Calculated properties

| compound | system | functional | remark | result |
|---|---|---|---|---|
| amorphous InGaZnO4 | O atom (bonded to 1 In, 2 Ga and 1 Zn at 1.83 to 2.45 Å), defect-free, quenched sample 7 | LAK on r2SCAN geometries | such values missed their lab check; a learned potential made the glass; the sign means little, as η is near 1 | electric quadrupole coupling constant C_Q of the O-17 nucleus 4.09 MHz |
| amorphous In-Zn oxide (In:Zn = 1:1) | O atom (bonded to 4 In; 2.88 Å from the defect) at an O vacancy holding one H (charge +1; as H on metal; the missing O was bonded to 4 In; nearest metals In at 2.1 Å, In at 2.1 Å, In at 2.4 Å, In at 2.5 Å and In at 3.6 Å) | r2SCAN meta-GGA | such values missed their lab check; a learned potential made the glass | electric quadrupole coupling constant C_Q of the O-17 nucleus 1.47 MHz; electric-field-gradient (EFG) asymmetry η 0.20 |